crystal, symmetry, theory, remark, E_form [eV/atom]
InPO4, I41/amd, SevenNet-0+D3(BJ) (machine-learned potential), -, -2.10
aluminum monoxycarbide, "P-4m2, No. 115", LDA, -, -1.43
HfSnPtS6, "P3m1, No. 156", LDA, doubtful: it includes the strain energy of another functional's geometry, -0.91
ordered RbI0.5Cl0.5, "Amm2, No. 38", PET-OMAD-S (machine-learned potential), -, -1.75
Pb4As2ClBr, "P2/m, No. 10", LDA, doubtful: it includes the strain energy of another functional's geometry, -0.46
Cs2RbAlF6, "Fm-3m, No. 225", RPA@r²SCAN, doubtful: it includes the strain energy of another functional's geometry, -3.43
Hf2MoC3, "P-3m1, No. 164", LAK, doubtful: it includes the strain energy of another functional's geometry, -0.70
Cu2GeSSe2, "Imm2, No. 44", HSE06, -, -0.35
Ba2As, "Fm-3m, No. 225", HSE06, -, -1.03
PtSi2, "Fm-3m, No. 225", HSE06, -, -0.51
HfIrSn, "F-43m, No. 216", PET-OMat-S (machine-learned potential), -, -0.68
Hf2Mn, "I4/mmm, No. 139", PBEsol, -, -0.05